1. L12 Pt3In (Pm-3m), (311)-oriented surface, 6.0 Å slab: HSE06 hybrid DFT theoretical band gap 0.00 eV [experiment: bulk Pt3In (Cu3Au type, Pm-3m): band gap 0 eV (a metal, no gap)]
2. LaAgSeTe (R-3m), substitutional Bi impurity at the Se site, site fraction 1/8: HSE06 hybrid DFT theoretical widest gap near the Fermi level 0.733 eV, theoretical gap between filled and empty levels 0.557 eV, net spin moment of the cell 1 μB, largest spin moment on one atom 0.319 μB
3. Ti3NbAl6Pt6 (Pmm2): r2SCAN meta-GGA bulk modulus 172 GPa
4. Ge2O3 (R-3), two-dimensional (2D) nanosheet, 1L: DFT-LDA (remark: doubtful: it includes the strain energy of another functional's geometry) formation energy -1.68 eV/atom